* V₂AlC/AlN(0001) Schottky contact: r2SCAN with HSE06 band edges (remark: this method failed its lab check) electron barrier 3.23 eV, hole barrier 2.38 eV
* cubic LuPd(110) on trigonal SnSe₂(0001): r2SCAN+rVV10 with HSE06 band edges (remark: this method failed a lab check: a barrier's change between two metals on one substrate) electron barrier 0.34 eV, hole barrier 0.93 eV
* cubic NiAl(110) on orthorhombic LaInO₃(100): r2SCAN+rVV10 with HSE06 band edges (remark: this method failed a lab check: a barrier's change between two metals on one substrate) electron barrier 1.23 eV, hole barrier 3.12 eV
* Fe(110) bonded to Si-terminated X1 oxyorthosilicate-type La₂SiO₅(010): r2SCAN+rVV10 with HSE06 band edges electron barrier 2.05 eV
* CrB-type NiB(110) on orthorhombic Sb₂Se₃(100): r2SCAN+rVV10 with HSE06 band edges (remark: this method failed a lab check: a barrier's change between two metals on one substrate) electron barrier 0.32 eV, hole barrier 1.02 eV
* Tl(0001) on YVO4(110) (zircon structure): r2SCAN+rVV10 with HSE06 band edges electron barrier 0.31 eV
* a-Ta₀.₇La₀.₃O₁.₆N₀.₄/GaN insulator-semiconductor interface: r2SCAN with hybrid band edges (remark: a learned potential made the glass; this method failed a lab check: barrier for electrons) electron barrier 0.973 eV
* Pm-3n Cr3Si(100) on I41/amd ZrSiO4(110): r2SCAN+rVV10 with HSE06 band edges (remark: this method failed a lab check: a barrier's change between two metals on one substrate) electron barrier 1.70 eV, hole barrier 4.79 eV
* HfSi₂/InP(100) Schottky contact: r2SCAN with HSE06 band edges (remark: this method failed a lab check: a barrier's change between two contacts on one III–V crystal; this method failed a lab check: a barrier's change between two nitrides or other such compounds on Si or Ge) electron barrier 0.38 eV, hole barrier 0.96 eV
* a-Hf₀.₈Al₀.₂O₁.₃₈N₀.₃₅/4H-SiC insulator-semiconductor interface: r2SCAN with hybrid band edges (remark: a learned potential made the glass; this method failed a lab check: barrier for electrons) electron barrier 0.655 eV
* TaB₂/AlGaN₂(101̄0) Schottky contact: r2SCAN with HSE06 band edges (remark: this method failed its lab check) electron barrier 1.16 eV, hole barrier 3.03 eV
* W₂B/BP(001) Schottky contact: r2SCAN with HSE06 band edges (remark: this method failed its lab check) electron barrier 1.23 eV, hole barrier 0.72 eV